{"compound": "hexagonal WMo3Ru4", "space_group": "#187", "method": "PBEsol", "frequency of the lowest Γ-point optical mode (negative values denote imaginary frequencies) [cm⁻¹]": 54.12}
{"compound": "tetragonal Zr2Zn3", "space_group": "#127", "method": "MACE-MPA-0 (machine-learned potential)", "frequency of the lowest Γ-point optical mode (negative values denote imaginary frequencies) [cm⁻¹]": 60.69}
{"compound": "monoclinic Y3GeTe2", "space_group": "#12", "method": "PBEsol", "frequency of the lowest Γ-point optical mode (negative values denote imaginary frequencies) [cm⁻¹]": 64.39}
{"compound": "rhombohedral BaPtGa2", "space_group": "#166", "method": "PBEsol", "frequency of the lowest Γ-point optical mode (negative values denote imaginary frequencies) [cm⁻¹]": 60.09}
{"compound": "rhombohedral HfPd4Al3", "space_group": "#166", "method": "PBEsol", "frequency of the lowest Γ-point optical mode (negative values denote imaginary frequencies) [cm⁻¹]": 66.62}
{"compound": "InGaAlSb3", "space_group": "Amm2", "method": "PET-OMat-S (machine-learned potential)", "frequency of the lowest Γ-point optical mode (negative values denote imaginary frequencies) [cm⁻¹]": 13.64}
{"compound": "monoclinic Pt6Ni5Al", "space_group": "#12", "method": "EAM (force field)", "frequency of the lowest Γ-point optical mode (negative values denote imaginary frequencies) [cm⁻¹]": 55.42}
{"compound": "rhombohedral In2TeS", "space_group": "#160", "method": "PET-MAD-S 1.6+D3(BJ) (machine-learned potential)", "frequency of the lowest Γ-point optical mode (negative values denote imaginary frequencies) [cm⁻¹]": 40.63}
{"compound": "AlB3P2As2", "space_group": "P3m1", "method": "PBEsol", "frequency of the lowest Γ-point optical mode (negative values denote imaginary frequencies) [cm⁻¹]": 64.15}
{"compound": "orthorhombic La3FeC3", "space_group": "#63", "method": "PBEsol", "frequency of the lowest Γ-point optical mode (negative values denote imaginary frequencies) [cm⁻¹]": 65.82}
{"compound": "Ti3Fe2Al", "space_group": "P4/mmm", "method": "EAM (force field)", "remark": "doubtful: it relaxed to a cell whose proportions differ from the given one's by over 8%", "frequency of the lowest Γ-point optical mode (negative values denote imaginary frequencies) [cm⁻¹]": 101.9}
{"compound": "hexagonal Mg3PtAl3Ge2", "space_group": "#189", "method": "PET-OMAD-S (machine-learned potential)", "frequency of the lowest Γ-point optical mode (negative values denote imaginary frequencies) [cm⁻¹]": 118.7}
{"compound": "ZrAuGa", "space_group": "Pnma", "method": "PBEsol", "frequency of the lowest Γ-point optical mode (negative values denote imaginary frequencies) [cm⁻¹]": 67.05}
{"compound": "CoGa2Al6", "space_group": "Immm", "method": "PBEsol", "frequency of the lowest Γ-point optical mode (negative values denote imaginary frequencies) [cm⁻¹]": 84.90}
{"compound": "La2Rh3Zn", "space_group": "P63/mmc", "method": "PBEsol", "frequency of the lowest Γ-point optical mode (negative values denote imaginary frequencies) [cm⁻¹]": 41.78}
{"compound": "Ta3W4Mo", "space_group": "P4/mmm", "method": "EAM (force field)", "frequency of the lowest Γ-point optical mode (negative values denote imaginary frequencies) [cm⁻¹]": 64.32}
{"compound": "monoclinic Ga6Te5Se", "space_group": "#8", "method": "MACE-MPA-0+D3(BJ) (machine-learned potential)", "frequency of the lowest Γ-point optical mode (negative values denote imaginary frequencies) [cm⁻¹]": 37.98}
{"compound": "SrTeO4", "space_group": "P2/c", "method": "BEEF-vdW", "frequency of the lowest Γ-point optical mode (negative values denote imaginary frequencies) [cm⁻¹]": 54.06}
{"compound": "trigonal BaCaCu2Si2", "space_group": "#164", "method": "SevenNet-l3i5 (machine-learned potential)", "frequency of the lowest Γ-point optical mode (negative values denote imaginary frequencies) [cm⁻¹]": 67.29}
{"compound": "Ir6Al2B", "space_group": "Fm-3m", "method": "PET-OMAD-S (machine-learned potential)", "frequency of the lowest Γ-point optical mode (negative values denote imaginary frequencies) [cm⁻¹]": 21.41}
{"compound": "TaWN", "space_group": "P4/nmm", "method": "PBEsol", "frequency of the lowest Γ-point optical mode (negative values denote imaginary frequencies) [cm⁻¹]": 111.0}
{"compound": "LaCuAlSi2", "space_group": "I-4m2", "method": "PBEsol", "frequency of the lowest Γ-point optical mode (negative values denote imaginary frequencies) [cm⁻¹]": 87.76}
{"compound": "SrPtZn", "space_group": "P4/nmm", "method": "PET-MAD-S 1.6 (machine-learned potential)", "frequency of the lowest Γ-point optical mode (negative values denote imaginary frequencies) [cm⁻¹]": 70.20}
{"compound": "ZrAg5", "space_group": "P4/mmm", "method": "PBEsol", "frequency of the lowest Γ-point optical mode (negative values denote imaginary frequencies) [cm⁻¹]": 66.14}
{"compound": "tetragonal Cu5Al4", "space_group": "#139", "method": "PBEsol", "frequency of the lowest Γ-point optical mode (negative values denote imaginary frequencies) [cm⁻¹]": 125.5}
{"compound": "tetragonal Hf4CuZn", "space_group": "#124", "method": "PET-OMat-S (machine-learned potential)", "frequency of the lowest Γ-point optical mode (negative values denote imaginary frequencies) [cm⁻¹]": 60.02}
{"compound": "orthorhombic La3Cu2Sn2", "space_group": "#71", "method": "PBEsol", "frequency of the lowest Γ-point optical mode (negative values denote imaginary frequencies) [cm⁻¹]": 32.82}
{"compound": "hexagonal Pt2Pd7", "space_group": "#189", "method": "PET-OMAD-S (machine-learned potential)", "frequency of the lowest Γ-point optical mode (negative values denote imaginary frequencies) [cm⁻¹]": 19.79}
{"compound": "tetragonal Mg6RhAg", "space_group": "#139", "method": "PBEsol", "frequency of the lowest Γ-point optical mode (negative values denote imaginary frequencies) [cm⁻¹]": 78.49}
{"compound": "monoclinic VFe2Pt2", "space_group": "#12", "method": "PBEsol", "remark": "doubtful", "frequency of the lowest Γ-point optical mode (negative values denote imaginary frequencies) [cm⁻¹]": 127.5}
{"compound": "trigonal CsPbTlBr6", "space_group": "#149", "method": "SevenNet-0 (machine-learned potential)", "frequency of the lowest Γ-point optical mode (negative values denote imaginary frequencies) [cm⁻¹]": 33.29}
{"compound": "NbPd4", "space_group": "I4/m", "method": "SevenNet-l3i5 (machine-learned potential)", "frequency of the lowest Γ-point optical mode (negative values denote imaginary frequencies) [cm⁻¹]": 121.5}